Simulation summary

[r2SCAN] a-GaZnO (Ga:Zn = 1:2), O atom (bonded to 3 Ga; 3.26 Å from the defect) at interstitial H (charge +1; as a hydroxyl; nearest metals Zn at 2.5 Å, Zn at 2.5 Å, Zn at 2.7 Å, Zn at 2.9 Å and Zn at 3.2 Å) (remark: not checked against measurements; a learned potential made the glass; includes a lasting rearrangement of the glass; without the cell's charged background, about 0.2 eV higher per unit of positive charge; with the core hole its sign may differ): initial-state O 1s core-level shift (CLS) from the mean O binding energy in the defect-free film = -0.04 eV, O 1s binding energy shift without final-state effects, relative to the same atom in the absence of the defect = -0.13 eV
[optB88-vdW on rev-vdW-DF2 geometries] bare monoclinic WO3(001), ordered monolayer of the phosphonic acid C12H11O3P (R-PO(OH)2 → RPO3H* + H*, R = biphenyl-4-yl, H* on a surface anion), 3.69 molecules per nm², 2 per cell (remark: this kind of calculation missed its lab check; such changes were mostly too negative; protons moved, so the layer isn't quite the equation's product): coating-induced work function change Δφ from the vacuum level shift under flat-band conditions = -2.21 eV